Computed values

compound, case, functional, remark, BE(W 4f7/2) relative to the Fermi edge with single-line experimental calibration [eV], W 4f7/2 BE shift from the substrate signal [eV]
bare W(110), "surface W atom (bonded to 10 W, and to Cl of the adsorbate; level with the adsorbate-free surface's top heavy atom; one of 3 alike) beside reacted TaCl5 (split into Cl4Ta (on W) and Cl (on W)), coverage 0.88 per nm²", RPBE ΔSCF on r²SCAN+rVV10 geometries, "its lab check passed, but had no case like this; other products may be lower", 31.23, -0.16